## GaAs in F-43m, in compression along [110], other stresses relaxed
r²SCAN results
remark: past the first instability in r2SCAN
smallest gallium–arsenic separation at maximum stress between atoms that were neighbours at zero strain: 2.38 Å
longest Ga-As distance at maximum stress among pairs that are neighbours in the undeformed lattice: 2.43 Å